Calculations on HCOO* dissociation to CO2* + H* at the (110) surface of molybdenum with r2SCAN+rVV10//rev-vdW-DF2 (remark: the same calculation in rev-vdW-DF2 missed its lab check) yield an activation barrier from the adsorbed reactant of 0.66 eV.
With RPBE//rev-vdW-DF2, we obtain for the reaction SiHOC(CH3)(CHC(CH3)(O))* → acac* + SiH* on Ni/Si-terminated NiSi(010) (axes b < a < c) (acac: acetylacetonate) an activation barrier from the adsorbed reactant of 0.07 eV.
With r2SCAN+rVV10//rev-vdW-DF2, we obtain for COH_ads → OH_ads + C_ads on TiSi2(131) (C54 structure, Si/Ti termination, a < b < c) (remark: the same calculation in rev-vdW-DF2 missed its lab check; the surface itself rearranges) an activation barrier from the adsorbed reactant of 0.29 eV.
Calculations on the reaction SiH2CH3* → SiHCH3* + H* on Si-terminated CoSi2(111) with RPBE//rev-vdW-DF2 yield an activation barrier from the adsorbed reactant of 0.14 eV.
With optB88-vdW//rev-vdW-DF2, we obtain for HF* → F* + H* on Al/Co-terminated CoAl(110) (remark: the same calculation in rev-vdW-DF2 missed its lab check) an activation barrier from the adsorbed reactant of 0.15 eV and an energy of the transition state relative to the gas-phase reactant of -0.12 eV.
With RPBE//rev-vdW-DF2, we obtain for Mo(NH3)F* decomposition to Mo(NH2)F* + H* over Mo/N-terminated β-Mo2N(001) an activation barrier from the adsorbed reactant of 0.80 eV.
With rev-vdW-DF2, we obtain for *Al(C2H5)Br → *AlBr + *C2H5 on the Al-terminated (110) facet of Al3Ti (remark: this method missed its lab check; the top lies below the separated reactants or products) an activation barrier from the adsorbed reactant of 0.42 eV.
With RPBE//rev-vdW-DF2, we obtain for CH3CN* dissociation to CH2CN* + H* at the (111) surface of copper an activation barrier from the adsorbed reactant of 1.55 eV and an energy of the transition state relative to the gas-phase reactant of 1.63 eV.
Calculations on the reaction Ru(acac)(CO)2* → Ru(acac)(CO)* + CO* on Ru(0001) (acac: acetylacetonate) with RPBE//rev-vdW-DF2 yield an activation barrier from the adsorbed reactant of 0.07 eV.
With RPBE//rev-vdW-DF2, we obtain for the elementary step Ir(CH2CHCH2)(CO)* + * → Ir(CH2CHCH2)* + CO* on Ir(111) an activation barrier from the adsorbed reactant of 0.18 eV.
Calculations on the elementary step CH2CH* → C2H2* + H* at the Al/Sc-terminated (111) surface of Al3Sc with r2SCAN+rVV10//rev-vdW-DF2 (remark: the same calculation in rev-vdW-DF2 missed its lab check) yield an activation barrier from the adsorbed reactant of 0.48 eV.
Calculations on Mo(OH)Cl4* → MoCl4* + OH* on the Si-terminated (10-11) surface of hexagonal MoSi2 with optB88-vdW//rev-vdW-DF2 (remark: the same calculation in rev-vdW-DF2 missed its lab check; the surface itself rearranges) yield an activation barrier from the adsorbed reactant of 0.74 eV.
Calculations on SiHF2* dissociation to SiHF* + F* at the (111) surface of rhodium with r2SCAN+rVV10//rev-vdW-DF2 (remark: the same calculation in rev-vdW-DF2 missed its lab check; the slab's lower magnetic state isn't used) yield an activation barrier from the adsorbed reactant of 1.23 eV.
Calculations on the reaction RhCl(PF3)* → Rh(PF3)* + Cl* on Si-terminated MnP-type RhSi(011) (axes b < a < c) with RPBE//rev-vdW-DF2 yield an activation barrier from the adsorbed reactant of 0.25 eV.
Calculations on the reaction Al(Me-amd)* → Al* + Me-amd* on Al-terminated θ-CuAl2(001) precovered with 8.2 N per nm² (1.46 nm² cell, Me-amd: N,N'-dimethylacetamidinate) with rev-vdW-DF2 (remark: this method missed its lab check on clean surfaces' barriers; the surface itself rearranges; the saddle has no imaginary mode on a rigid slab; the search may have missed a lower arrangement of the layer; may include a further rebuilding of the surface; the barrier may be too low, as DFT didn't follow the whole path; DFT didn't follow the whole path) yield an activation barrier from the adsorbed reactant of 1.15 eV.
With r2SCAN+rVV10//rev-vdW-DF2, we obtain for cleavage of chlorine from surface-bound Ta(CH3)2Cl2, with Ta(CH3)2Cl and Cl both staying adsorbed, on TaSi2(10-12) terminated by silicon (remark: the same calculation in rev-vdW-DF2 missed its lab check; the surface itself rearranges) an activation barrier from the adsorbed reactant of 0.58 eV.
With r2SCAN+rVV10//rev-vdW-DF2, we obtain for the surface reaction CpAl(CH3CH(CH2)CH3)2(ads) → Al(CH3CH(CH2)CH3)2(ads) + Cp(ads) on Al/Ir-terminated IrAl(110) (remark: the same calculation in rev-vdW-DF2 missed its lab check) an activation barrier from the adsorbed reactant of 0.55 eV and an energy of the transition state relative to the gas-phase reactant of -3.35 eV.
With optB88-vdW//rev-vdW-DF2, we obtain for cleavage of hydrogen from surface-bound SiHCl3, with SiCl3 and H both staying adsorbed, on Mo3Si(110) terminated by silicon (remark: the same calculation in rev-vdW-DF2 missed its lab check; the saddle is mainly another motion than the bond's breaking) an activation barrier from the adsorbed reactant of 0.02 eV and an energy of the transition state relative to the gas-phase reactant of -0.54 eV.
Calculations on the reaction Ru(Me-amd)2(CO)* → Ru(Me-amd)(CO)* + Me-amd* on Ru/Si-terminated CsCl-type RuSi(110) (Me-amd: N,N'-dimethylacetamidinate) with optB88-vdW//rev-vdW-DF2 (remark: the same calculation in rev-vdW-DF2 missed its lab check) yield an activation barrier from the adsorbed reactant of 0.55 eV.
Calculations on the decomposition CH3CH(CH)CH3* → CH3CH(C)CH3* + H* over Al-terminated γ-TiAl(110) with optB88-vdW//rev-vdW-DF2 (remark: the same calculation in rev-vdW-DF2 missed its lab check) yield an activation barrier from the adsorbed reactant of 0.41 eV.
Calculations on the reaction AlH3(N(CH3)3)* → AlH2(N(CH3)3)* + H* on Al/Ni-terminated NiAl(110) precovered with 12.8 Al per nm² (surface cell area 0.94 nm²) with optB88-vdW//rev-vdW-DF2 (remark: the same calculation in rev-vdW-DF2 missed its lab check on clean surfaces' barriers) yield an activation barrier from the adsorbed reactant of 0.11 eV, an energy of the transition state relative to the gas-phase reactant of -0.99 eV and an energy of the transition state less that on the clean surface, both relative to the gas of 0.73 eV.
With rev-vdW-DF2, we obtain for CH3CHCO* dissociation to CH2CHCO* + H* at the (0001) surface of cobalt (remark: this method missed its lab check) an activation barrier from the adsorbed reactant of 0.56 eV and an energy of the transition state relative to the gas-phase reactant of -1.06 eV.
With rev-vdW-DF2, we obtain for the reaction Ti(HCl)NCl2* → TiNCl2* + HCl* on N/Ti-terminated TiN(100) (remark: this method missed its lab check; a bond is so stretched that an adsorbate may be little more than its pieces; freeing the products takes more than this barrier; a reactant or product has no intact minimum) an activation barrier from the adsorbed reactant of 0.07 eV.
With rev-vdW-DF2, we obtain for the cleavage of adsorbed CH3C into CH3* and C* at the IrSi(011) surface terminated by Si atoms (Miller indices for b < a < c) (remark: this method missed its lab check) an activation barrier from the adsorbed reactant of 2.13 eV.